DFT results

CAM-B3LYP+SOC run on WMo3Se2Te6 (Cm), neutral W-on-Mo antisite (site 2 of 3), supercell size: 24 atoms (remark: doubtful: the k-mesh, or the interpolation on it, may be too coarse) finished: calculated widest gap in the density of states around EF = 2.195 eV, calculated HOMO-LUMO gap = 2.195 eV